{"compound": "Cl solute atom in the [001]-tilt Σ5 (310) symmetric grain boundary of bcc Mo", "system": "Γ = 1/0.78 atoms/nm²", "method": "DFT (r2SCAN)", "remark": "this method missed its lab check", "ΔE_seg for the most stable segregation site, bulk Mo substitutional reference (negative = attractive) [eV]": -1.80}